Within LC-ωPBE-D3(BJ)/SMD//B3LYP-D4, Si-O scission by HOAc (aqueous, SiO₂ modeled as the cluster Si(OSiH₃)₃-OH) (3 extra explicit H2O, [etchant] = 1 M, associative pathway) (remark: this method missed its lab check) is found to have a largest free energy barrier at 25 °C measured from the reactants or any preceding minimum of 67.8 kJ/mol and a log10 of the Eyring rate constant per bond (s⁻¹) at 25 °C and 1 M etchant of 0.9.
Within PBE0-D3(BJ)/SMD//B3LYP-D4, the aqueous cleavage of the Ge-Si bond of Ge(OSiH3)3-SiH3 (a cluster model of SiGe under its native oxide) by water (model with 3 extra explicit waters, reacting directly in pure water without forming an adduct) (remark: this method missed its lab check; ωB97M-V's barriers for Ge and SiGe are far above those from measured etch rates) is found to have a largest free energy barrier at 25 °C measured from the reactants or any preceding minimum of 172.7 kJ/mol and a common logarithm of the transition-state theory (TST) rate per bond per second in pure water at 25 °C of -17.5.